Simulation summary

CoAgZn6 (space group P4/mmm) by r2SCAN → λ at the reflectance dip 400 nm, reflectance at the dip 61 %
Al5CoV (space group P4/mmm, No. 123) by r2SCAN → λ at the reflectance dip 460 nm, reflectance at the dip 44 %